Simulation summary

We ran r2SCAN on BaCa$_3$F$_8$ (Pm$\bar{3}$m, #221) and found that its first moment of the normalized barium partial phonon density of states is 128 cm⁻¹, its first moment of the normalized calcium partial phonon density of states is 206 cm⁻¹ and its first moment of the normalized fluorine partial phonon density of states is 250 cm⁻¹.
We ran r2SCAN on La2Ti2O7 (P21) and found that its first moment of the normalized lanthanum partial phonon density of states is 126 cm⁻¹, its first moment of the normalized titanium partial phonon density of states is 325 cm⁻¹ and its first moment of the normalized oxygen partial phonon density of states is 405 cm⁻¹.
We ran r2SCAN+rVV10 on alpha-lanthanum sesquisulfide and found that its first moment of the normalized lanthanum partial phonon density of states is 114 cm⁻¹ and its first moment of the normalized sulfur partial phonon density of states is 214 cm⁻¹.
We ran r2SCAN on MoO3 (P63) and found that its first moment of the normalized molybdenum partial phonon density of states is 271 cm⁻¹ and its first moment of the normalized oxygen partial phonon density of states is 460 cm⁻¹.